| Compound | Theory | Shortest interfacial C–Ni bond, adsorbate C to surface Ni [Å] | Shortest interfacial N–Ni bond, adsorbate N to surface Ni [Å] | C-N bond length of the adsorbed species [Å] |
|---|---|---|---|---|
| CN on the (111) surface of nickel | rev-vdW-DF2 | 1.86 | 2.00 | 1.25 |